{"formula": "a-InGaZnO4 obtained at a quenching rate of 3 K ps⁻¹", "case": "Ga atom (with a share of the trapped electrons; neighbours O at 1.86, 1.91 and 1.93 Å; nearest metal In at 2.80 Å; 1.83 Å from the defect) at an O vacancy holding one H (charge -1; as H on metal; the missing O was bonded to 1 In, 1 Ga and 1 Zn; nearest metals In at 1.7 Å, Ga at 1.8 Å, Zn at 2.1 Å, Zn at 2.8 Å and Ga at 3.1 Å)", "xc": "r2SCAN meta-GGA", "remark": "such values missed their lab check; a learned potential made the glass; metals trap two of the electrons, and in HSE06 such forms are almost never as stable as charge +1", "quadrupole coupling C_Q of ⁷¹Ga [MHz]": 8.8, "field-gradient asymmetry η": 0.77}